Calculated properties

Crystal & Symmetry & Method & Minimum optical phonon frequency ω$_{min}$ at the Γ point (imaginary modes negative) [cm⁻¹] \\
\hline
orthorhombic GaInPAs & Pmm2 & PET-OMat-S (machine-learned potential) & 68.35 \\